Simulation summary

Formula & Symmetry & Case & Theory & Result \\
\hline
orthorhombic GeAsSe & Pnna, No. 52 & 2D form, 3-layer stack & vdW-DF-cx & CBM depth below vacuum 4.09 eV \\
rhombohedral BiAlO3 & R3c & - & DFT (LDA) & electron band mass 0.41 m_0 \\